First-principles data

crystal & symmetry & theory & remark & mean atomic volume [A^3/atom] \\
\hline
ZnRuPd$_6$ & #123 & DFT (r2SCAN) & doubtful: the run may have ended in a false, metastable or unconverged electronic or spin state & 14.6 \\